## c-Si, defect pair of a gallium substitutional and a zinc substitutional, charge 0, spin 1/2, about Cs symmetry, nucleus: Si with 4 Si at 2.35 to 2.36 Å, 2.35 Å from the atom with the most spin, mean of 2 alike
HSE06 results
remark: probably depends on the cell's size; the isotropic part lacks core polarization
²⁹Si A-tensor principal component of least magnitude: 2.81 MHz
middle principal silicon-29 HFC value by magnitude: 3.54 MHz
silicon-29 hyperfine interaction along the principal axis of strongest coupling: -9.62 MHz